[r2SCAN+U] V₂O₃(OH) (#6): V 3d electron count per atom (filled states) = 3.0, normalized first moment of the occupied V 3d projected density of states about the VBM = -3.08 eV, O 2p electron count per atom (filled states) = 4.9, normalized first moment of the occupied O 2p projected density of states about the VBM = -4.54 eV, H 1s electron count per atom (filled states) = 0.3, normalized first moment of the occupied H 1s projected density of states about the VBM = -7.99 eV